Simulation summary

* bare β-Ga2O3(010), ligand transfer O* + Hacac → O-H* + acac*, which hands acac to a top Ga atom (originally bonded to 3 O), 1.37 nm² cell: r2SCAN+rVV10 (remark: the surface is metastable, as it has a lower form) bond length of the newly formed O–Ga bond in the product state 2.30 Å, bond length of the newly formed H–O bond in the product state 0.96 Å